InP, Si interstitial defect (Si_i), charge +2
functional: HSE06
Si–P interatomic distance (4 closest P neighbours): 2.45 Å
radial force constant k_r between Si and each of its 4 nearest P neighbours: 1.9 eV/Å²
Si–In interatomic distance (6 closest In neighbours): 3.14 Å
radial force constant k_r between Si and each of its 6 nearest In neighbours: 2.4 eV/Å²

GaP, Si interstitial defect (Si_i), charge +2
functional: HSE06
remark: from a small supercell, whose images affect the defect strongly
Si–P interatomic distance (4 closest P neighbours): 2.36 Å
radial force constant k_r between Si and each of its 4 nearest P neighbours: 3.7 eV/Å²
Si–Ga interatomic distance (6 closest Ga neighbours): 2.88 Å
radial force constant k_r between Si and each of its 6 nearest Ga neighbours: 2.8 eV/Å²